crystal  case  functional  minimum WBI(Cu–N_amine)  highest Wiberg index of the Cu–N(amine) bonds to the ligand  WBI_min(Cu–O_carboxyl)  max WBI(Cu–O_carboxyl)
[Cu(C2H4NO2)3]⁻(aq)  distorted square pyramidal, doublet, ligand bound by 3 amine N and 2 carboxyl O; ligand, in any protonation state: glycinate  ωB97M-V/SMD//B3LYP-D4 with no outer waters  0.23  0.24  0.07  0.19